Calculated properties

- cubic KMgF<sub>3</sub> (110) grown on tetragonal AlGaAs<sub>2</sub> (100) [zincblende (110)], coincidence cell 2: r²SCAN+rVV10 work of separation 1.17 J/m², shortest distance across 1.84 Å, interface dipole -1.98 eV